First-principles data

Crystal, Method, Remark, "Apparent enthalpy barrier of the single step at 298 K, relative to infinitely separated reactants [kJ mol⁻¹]", "ΔG‡ (298 K, 1 bar), one step, relative to separated reactants [kJ mol⁻¹]", "ΔG‡ (500 K, 1 bar), one step, relative to separated reactants [kJ mol⁻¹]", "ΔG‡ (700 K, 1 bar), one step, relative to separated reactants [kJ mol⁻¹]"
gas-phase reaction MoCl6 + H2O → MoCl5(OH) + HCl, ωB97M-V//PBE0-D3(BJ), not checked against measurements; the barrier from the reactants' complex may be much higher, 62.7, 102, 129, 155